Calculated properties

According to B3LYP-D4/C-PCM, TS1 for Ga–O cleavage by H3PO4 in the Ga2O3 cluster model Ga(OH)F(H2O)-OGa(OH)2(H2O) in aqueous solution (3 further explicit waters, etchant at 1 mol/L, a path on which the metal first binds the new group; at this point: Ga-O forms) has a Ga(central)–O(leaving) bond length of 1.898 Å, a magnitude of the imaginary wavenumber of 55 cm-1, an internuclear distance of the nascent Ga–O bond of 2.725 Å and a ∠(incoming group···central atom–leaving group) of 68 degrees.